| Formula | Case | Functional | Remark | log10 of the rate constant in s⁻¹ for reaction from the adsorbed state at 25 °C | log10 of the rate constant in s⁻¹ for reaction from the adsorbed state at 250 °C | log10 of the rate constant in s⁻¹ for reaction from the adsorbed state at 600 °C |
|---|---|---|---|---|---|---|
| hydroxylated α-cristobalite SiO2(101) (4.9 OH/nm², single silanols) | etch step (*O)SiF3 + HCl(g) + NH3(g) → *OH + NH3(g) + SiClF3(g) (HCl breaking the last Si-O back bond, with NH3 as the proton's relay; once the site has reacted with 2 HF), 1.63 nm² surface cell | transition-state theory on HSE06-D3(BJ)//r2SCAN+rVV10 with a CCSD(T) cluster correction | r2SCAN+rVV10 missed its lab check on barriers; a higher saddle may lie on the way; a proton is already shared or passed in the adsorbed state; the products lie above the transition state; the saddle covers only a later part of the step | -14.2 | -2.8 | 3.3 |